Task: estimate the PBE+D3(BJ) result for a freestanding sheet of SnSSe in C2/m (2 layers).
Answer: mean distance to the nearest neighbour 2.635 Å, height between the outermost atoms 9.216 Å and mean spacing of the layers 5.950 Å